DFT results

- O'3-NaNiO2 (space group C2/m): PBE elastic Debye temperature 566.3 K